DFT results

DFT-r2SCAN gives TiTaAlC (space group P-3m1) a resistivity ρ at 300 K of 17.9 μΩ·cm.

DFT-PBEsol gives cubic Laves phase Be₂Cu a resistivity ρ at 300 K of 5.1 μΩ·cm.

DFT-PBEsol gives TiAg2 (space group P6/mmm) a resistivity ρ at 300 K of 28.5 μΩ·cm.

DFT-PBEsol gives Mg₆LaZr (space group P4/mmm) a resistivity ρ at 300 K of 35.9 μΩ·cm.